Q: What does HSE06-D3(BJ)//r2SCAN+rVV10 give for the reaction In* + 3 F* + 2 Zn(C2H5)2(g) → In vacancy + InF(C2H5)2(g) + 2 ZnF(C2H5)(g) at a top In atom (originally bonded to 6 F) on InF₃(01-12) facet (1.17 nm² cell) (remark: r2SCAN+rVV10 missed its lab check on which materials etch)?
A: The overall reaction energy per removed atom is 3.65 eV.

Q: What does ωB97M-V//r2SCAN+rVV10 give for the etch reaction SrF2(s) + CH3OH(g) → SrF(OCH3)(g) + HF(g) of SrF₂(s) (Fm-3m) (remark: only r2SCAN+rVV10 has a lab check's verdict)?
A: The overall reaction energy per removed atom is 5.34 eV.

Task: estimate the rev-vdW-DF2//r2SCAN+rVV10 result for the etch reaction MgF2(s) + 2 CH4(g) → Mg(CH3)2(g) + 2 HF(g) of bulk MgF2 (P42/mnm) (remark: only r2SCAN+rVV10 has a lab check's verdict).
Answer: overall reaction energy per removed atom 7.94 eV

Task: estimate the HSE06-D3(BJ)//r2SCAN+rVV10 result for the reaction Zn* + 2 F* + H2O(g) → Zn vacancy + ZnF(OH)(g) + HF(g) at a top Zn atom (originally bonded to 4 F and 1 O) on fluorinated wurtzite ZnO(10-10) with 11.9 F/nm² (1.34 nm² cell) (remark: r2SCAN+rVV10 missed its lab check on which materials etch; the surface is metastable, as it has a lower form).
Answer: overall reaction energy per removed atom 2.87 eV

Q: What does HSE06-D3(BJ)//r2SCAN+rVV10 give for the etch reaction MnCl2(s) + Hhfac(g) → MnCl(hfac)(g) + HCl(g) of MnCl₂(s) (R-3m) (remark: only r2SCAN+rVV10 has a lab check's verdict)?
A: The overall reaction energy per removed atom is 2.26 eV.

Task: estimate the rev-vdW-DF2//r2SCAN+rVV10 result for the reaction Hf* + 4 F* + 2 SiI4(g) → Hf vacancy + HfF2I2(g) + 2 SiFI3(g) at a top Hf atom (originally bonded to 5 F and 1 O) on amorphous HfO₂ surface with an F coverage of 6.7 nm⁻² (1.19 nm² cell) (remark: r2SCAN+rVV10 missed its lab check on which materials etch; one patch of a glass that a learned potential made; the surface is metastable, as it has a lower form).
Answer: overall reaction energy per removed atom 3.13 eV

Q: What does r2SCAN+rVV10 give for the reaction In* + 3 HCl(g) + DME(g) → In vacancy holding 3 H + InCl3(DME)(g) (DME = 1,2-dimethoxyethane) at a top In atom (originally bonded to 5 O) on clean bixbyite In₂O₃(111) (1.78 nm² cell) (remark: not checked against measurements; the last uptake includes an O atom's return to its site)?
A: The overall reaction energy per removed atom is -2.62 eV.

Task: estimate the r2SCAN+rVV10 result for the reaction Ga* + 3 F* + 3 SiCl4(g) → Ga vacancy + GaCl3(g) + 3 SiFCl3(g) at a top Ga atom (originally bonded to 3 F and 2 O) on fluorinated β-Ga₂O₃ (010) surface with an F coverage of 11.6 nm⁻² (1.37 nm² cell) (remark: this method missed its lab check on which materials etch; the surface is metastable, as it has a lower form).
Answer: overall reaction energy per removed atom 2.20 eV

Task: estimate the rev-vdW-DF2//r2SCAN+rVV10 result for the etch reaction CuCl2(s) + CO(g) → CuCl2(CO)(g) of CuCl₂(s) (C2/m) (remark: only r2SCAN+rVV10 has a lab check's verdict).
Answer: overall reaction energy per removed atom 0.93 eV

Task: estimate the rev-vdW-DF2//r2SCAN+rVV10 result for the reaction Hf* + 4 F* + 2 HI(g) → Hf vacancy + HfF2I2(g) + 2 HF(g) at a top Hf atom (originally bonded to 6 F) on HfF4(100) (1.52 nm² cell) (remark: r2SCAN+rVV10 missed its lab check on which materials etch).
Answer: overall reaction energy per removed atom 3.42 eV

Q: What does HSE06-D3(BJ)//r2SCAN+rVV10 give for the etch reaction CaF2(s) + 2 NH3(g) → CaF2(NH3)2(g) of CaF₂(s) (Fm-3m) (remark: only r2SCAN+rVV10 has a lab check's verdict)?
A: The overall reaction energy per removed atom is 2.74 eV.

Task: estimate the HSE06-D3(BJ)//r2SCAN+rVV10 result for the reaction Al* + 3 F* + SiI4(g) → AlF2I(g) + SiFI3(g) at the added Al atom (originally bonded to 5 F) on α-AlF₃ (01-12) surface with one additional AlF₃ unit on it (1.92 nm² cell) (remark: r2SCAN+rVV10 missed its lab check on which materials etch).
Answer: overall reaction energy per removed atom 3.03 eV

Q: What does HSE06-D3(BJ)//r2SCAN+rVV10 give for the reaction Al* + 3 F* + 3 Si(CH3)3(OCH3)(g) → Al vacancy + Al(OCH3)3(g) + 3 SiF(CH3)3(g) at a top Al atom (originally bonded to 4 F and 2 O) on AlOF in amorphous form (in a rebuilt form of the surface, 1.39 nm² cell) (remark: r2SCAN+rVV10 missed its lab check on which materials etch; one site of one small amorphous model)?
A: The overall reaction energy per removed atom is 5.22 eV.

Q: What does r2SCAN+rVV10 give for the reaction Sc* + 3 F* + 3 Hacac(g) → Sc vacancy + Sc(acac)3(g) + 3 HF(g) at a top Sc atom (originally bonded to 6 F) on ScF3(100) at its sixfold site (1.62 nm² cell) (remark: this method missed its lab check on which materials etch; includes a rearrangement of the surface; the vacancy's form may be peculiar to r2SCAN+rVV10)?
A: The overall reaction energy per removed atom is 3.29 eV.

Q: What does ωB97M-V//r2SCAN+rVV10 give for the reaction Al* + 3 F* + CH3OH(g) → Al vacancy + AlF2(OCH3)(g) + HF(g) at a top Al atom (originally bonded to 3 O and 3 F) on (0001) surface of fluorinated α-Al₂O₃, 15.3 F atoms/nm² (1.37 nm² cell) (remark: r2SCAN+rVV10 missed its lab check on which materials etch)?
A: The overall reaction energy per removed atom is 5.13 eV.

Q: What does rev-vdW-DF2//r2SCAN+rVV10 give for the reaction La* + 3 F* + 3 SiBr4(g) → La vacancy + LaBr3(g) + 3 SiFBr3(g) at a top La atom (originally bonded to 9 F) on LaF₃(0001) facet (1.33 nm² cell) (remark: r2SCAN+rVV10 missed its lab check on which materials etch)?
A: The overall reaction energy per removed atom is 4.11 eV.